DFT results

Task: estimate the r²SCAN-D4/SMD//B3LYP-D4 result for the Hf-O bond scission of HfF₃-OSi(OH)₃ by water in aqueous solution, as a cluster model of Hf silicate (extra explicit H2O: 3, medium: pure water, reaction: hydrolysis) (remark: this method missed its lab check; the metal has fewer neighbors than in many solids, so may react far more easily than its film; the metal may hold too few waters; ωB97M-V's barriers on metals are below measured ones; forms with a further bridge, which can be much lower, were left out).
Answer: Gibbs energy barrier at 25 °C (largest rise from the reactants or any minimum reached first) 57.0 kJ/mol and log10 of the Eyring rate per bond in s⁻¹ (25 °C, in pure water) 2.8